DFT results

1. MgSc3Ru2 [P4/mmm]: DFT (r2SCAN) density of states N(E) averaged over approximately E_F ± 0.2 eV 0.613 states/eV per atom, orientationally averaged unscreened plasma frequency 4.729 eV, ab-plane unscreened plasma frequency 4.576 eV, c-axis Drude plasma frequency 5.023 eV, directionally averaged resistivity–mean free path product 12.34 10⁻¹⁶ Ω m², ρλ figure of merit for basal-plane transport 12.83 10⁻¹⁶ Ω m²
2. HfV₃Ru₄ [P4/mmm, No. 123]: DFT (PBEsol) density of states N(E) averaged over approximately E_F ± 0.2 eV 1.189 states/eV per atom, spin polarization ratio near the Fermi energy 40.07 %, VRH shear modulus G 78.31 GPa, Hill-averaged Young's modulus 212.1 GPa, C11 354.1 GPa, C12 188.6 GPa
3. FeB-type HfSi, +1% (100) biaxial strain: HSE12s density of states N(E) averaged over approximately E_F ± 0.2 eV 0.180 states/eV per atom, energy difference ΔE with respect to the unstrained lattice 3.201 meV per atom, average in-plane normal stress (+ tensile, − compressive) 2.938 GPa
4. CaCu₂Zn₃ [P6/mmm, No. 191]: DFT (r2SCAN) density of states N(E) averaged over approximately E_F ± 0.2 eV 0.398 states/eV per atom, orientationally averaged unscreened plasma frequency 6.652 eV, ab-plane unscreened plasma frequency 5.928 eV, c-axis Drude plasma frequency 7.902 eV, directionally averaged resistivity–mean free path product 10.69 10⁻¹⁶ Ω m², ρλ figure of merit for basal-plane transport 13.14 10⁻¹⁶ Ω m²
5. fcc Pd, +0.8% axial strain in the [111] direction: hybrid DFT (HSE06) density of states N(E) averaged over approximately E_F ± 0.2 eV 1.493 states/eV per atom, average Fermi velocity 3.754 10⁵ m/s, energy difference ΔE with respect to the unstrained lattice 0.383 meV per atom, stress along the uniaxial loading direction (positive for tension) 1.075 GPa
6. AuCu5Sn2 [I4/mmm]: optPBE-vdW density of states N(E) averaged over approximately E_F ± 0.2 eV 0.331 states/eV per atom
7. Mg2PtAg [Cmmm]: DFT (LDA) (remark: doubtful) density of states N(E) averaged over approximately E_F ± 0.2 eV 0.313 states/eV per atom, average Fermi velocity 8.994 10⁵ m/s
8. ScAuGaAl₄ [P4/mmm, No. 123]: DFT (r2SCAN) density of states N(E) averaged over approximately E_F ± 0.2 eV 0.324 states/eV per atom
9. α-ThSi2-type LaGe2 [I41/amd], +1.5% uniaxial strain along [001]: DFT (r2SCAN) (remark: doubtful) density of states N(E) averaged over approximately E_F ± 0.2 eV 0.359 states/eV per atom
10. MoIrPt [I4mm, No. 107]: hybrid DFT (HSE06) density of states N(E) averaged over approximately E_F ± 0.2 eV 0.546 states/eV per atom, average Fermi velocity 6.532 10⁵ m/s
11. L21 Co₂MnGa: DFT (r2SCAN) density of states N(E) averaged over approximately E_F ± 0.2 eV 0.670 states/eV per atom, average Fermi velocity 2.279 10⁵ m/s, spin polarization ratio near the Fermi energy 15.95 %, highest spin moment of any atom 3.003 μ_B [experiment: ordered moment 3 μB (L21, for Mn)]
12. HfVWSi₆ [Fmm2, No. 42]: DFT (LDA) density of states N(E) averaged over approximately E_F ± 0.2 eV 0.251 states/eV per atom